DFT results

1. titanium tin oxide TiSnO₄ (space group I4₁md): LDA volume 11.1 Å³ per atom
2. Co2CuAl3 (space group C2/m): MACE-MPA-0 (machine-learned potential) bulk modulus 169 GPa
3. cadmium mercury selenide Cd₂HgSe₃ (space group Imm2): Stillinger-Weber (force field) (remark: without LO-TO splitting) highest zone-center phonon 251 cm⁻¹
4. CoPdNi4 (space group P3m1): PBEsol bulk modulus 223 GPa
5. strontium calcium gold antimonide SrCaAuSb (space group I4̄m2): WC highest zone-centre vibration of the computed cell 189.9 cm⁻¹
6. BaScMg intermetallic (space group Imma): r2SCAN density 3.252 g/cm³, mean distance to the nearest neighbour 3.437 Å, lattice constant a 6.297 Å, lattice constant b 6.890 Å, lattice constant c 9.725 Å, mean distance from the Sc site to its 12 nearest neighbours 3.637 Å
7. hafnium iridium aluminum silicide Hf₃IrAl₃Si₂ (space group P6̄2m): MACE-MPA-0 (machine-learned potential) volume 16.8 Å³ per atom
8. YPd₂Al intermetallic (space group P6₃/mmc), under 3 GPa pressure: PBEsol (remark: without LO-TO splitting) highest zone-center phonon 305 cm⁻¹
9. LaCuSi (space group I-4m2): vdW-DF2 formation energy -0.52 eV per atom
10. Al1 In3 N1 Sb3 (space group Amm2), [010]–[001] shear strain: +4.5%: r2SCAN+D3(BJ) density of states within about 0.2 eV of the Fermi level 0.204 states/eV per atom, energy relative to the unstrained cell 4.393 meV/atom, shear stress 1.168 GPa
11. Ga3 Sb3 Se2 Te4 (space group P1̄): MACE-MPA-0 (machine-learned potential) lowest optical phonon at the zone centre (negative if imaginary) -35.81 cm⁻¹
12. Sc₂Ru₃In intermetallic (space group Cmmm): PBEsol volume 16.0 Å³ per atom
13. zirconium sulfide ZrS₂ (space group R3̄m), +1.5% (0001) biaxial strain: PBEsol on HSE06 bands + SOC electron mobility at 300 K (mean over directions) 44.94 cm²/(V s), electron mobility at 300 K (in the strained plane, on average) 50.79 cm²/(V s), electron mobility at 300 K (normal to the strained plane) 33.23 cm²/(V s), hole mobility at 300 K (mean over directions) 20.15 cm²/(V s), hole mobility at 300 K (in the strained plane, on average) 10.09 cm²/(V s), hole mobility at 300 K (normal to the strained plane) 40.28 cm²/(V s); vs experiment: ZrS2 (C6 (CdI2 type), P-3m1): electron mobility 4.3 cm²/(V s) (single crystal, 1.1e+18 carriers per cm³, in the basal plane, 298 K, Hall mobility, n-type)
14. LaHg3Al (space group I4mm), +1% biaxial strain in the (001) plane, other dimensions held: r2SCAN+SOC density of states within about 0.2 eV of the Fermi level 0.410 states/eV per atom, energy relative to the unstrained cell 2.318 meV/atom, mean in-plane stress, positive in tension 1.522 GPa
15. Zr2S3Te (space group P3m1), on the lattice of Pt2S3Te: MGGAC density of states within about 0.2 eV of the Fermi level 0.152 states/eV per atom
16. beryllium cadmium selenide BeCdSe₂ (space group Pmc2₁): PBEsol formation energy -0.64 eV per atom
17. Nb₅Ag intermetallic (space group P4/mmm): HSE06 volume 17.9 Å³ per atom
18. RbAgF2 (space group R-3m): PBEsol electron effective mass 0.96 electron masses
19. Ca2PbSe3 (space group P-3m1): DSH calculated band gap 2.61 eV
20. Fe2 Ge3 Mn4 Si3 (space group Imm2): HSE12 calculated band gap 0.00 eV
21. rubidium sodium phosphide Rb₂NaP (space group P6₃/mmc), +0.75% (0001) biaxial strain: HSE06 lowest optical phonon at the zone centre (negative if imaginary) 51.91 cm⁻¹
22. ZnPd2Cu (space group Fm-3m), +1.6% biaxial strain in the (110) plane: HSE06 lowest optical phonon at the zone centre (negative if imaginary) 143.0 cm⁻¹
23. lutetium titanium niobium germanide Lu₂TiNbGe₂ (space group P4̄m2): HSE06 (remark: without LO-TO splitting) highest zone-center phonon 289 cm⁻¹
24. AgPt intermetallic (space group P4/nmm): WC density of states within about 0.2 eV of the Fermi level 0.869 states/eV per atom, mean Fermi velocity 4.067 10⁵ m/s